Simulation summary

La2Rh2Pd (space group Immm), (100) surface, 9.1 Å film; HSE06 hybrid DFT (remark: doubtful: it includes the strain energy of another functional's geometry); surface energy 1.1 J/m2
Sc$_{4}$Zr$_{5}$ (space group I4/mmm, #139), (110) surface, film thickness 13.5 Å; HSE06 hybrid DFT; work function 2.9 eV